Within DFT (r2SCAN), Au8Ga3 in Cmmm is found to have a shortest Au–Ga bond length of 2.58 Å.